DFT results

| crystal | symmetry | system | method | remark | mean phonon relaxation rate due to defect scattering at 0.5 THz [ns⁻¹] | mean phonon relaxation rate due to defect scattering at 1 THz [ns⁻¹] |
|---|---|---|---|---|---|---|
| wurtzite ZnO | P63mc | interstitial Na, charge +1, no free-carrier scattering, 1e20 defects/cm³ | PBEsol (partly with r²SCAN force constants) + T-matrix and Boltzmann transport | the same calculation in r2SCAN missed its lab check on dopants that give free carriers; the defect's scattering is probably a little low; the longest shear waves are probably too slow | 0.042 | 0.62 |